Computed values

Within r²SCAN, B on C's site next to Mg on C's site in C (Fd-3m) (charge -1, C3v symmetry) is found to have an average B–C bond length over 3 bonds to the defect B of 1.512 Å and a net integrated spin magnetization of 0 μ_B.